Computed values

formula; system; method; remark; result
Zn_3/NH-TiN(111) (full NH layer on the next N sites); best structure from the search, no reaction with the substrate; PBEsol; "the same calculation in r2SCAN+rVV10 missed its lab check; an idealized termination"; "cluster binding energy per atom vs. separated adatoms on the surface (positive = bound) 0.21 eV; detachment energy of one atom to an isolated adatom 0.48 eV; energy per metal atom referenced to the bulk phase of the metal 1.24 eV; average energy per atom needed to remove all atoms of the cluster from the surface to vacuum as free atoms 0.34 eV"
3-atom Nb cluster on bare Ta-terminated θ-TaN(0001); best structure from the search, no reaction with the substrate; PBEsol; the same calculation in r2SCAN+rVV10 missed its lab check; "cluster binding energy per atom vs. separated adatoms on the surface (positive = bound) 0.60 eV; detachment energy of one atom to an isolated adatom 0.66 eV; energy per metal atom referenced to the bulk phase of the metal 0.50 eV"